Calculated properties

DFT (r2SCAN) predicts that the (100) surface of CaCu₂As₂ (space group #129) (4.1 Å film) has a computed band gap of 0.00 eV.

hybrid DFT (HSE06) gives the (100) surface of MgCd₂SSe₂ (space group #44) (12.6 Å film) an ionization potential of 6.55 eV.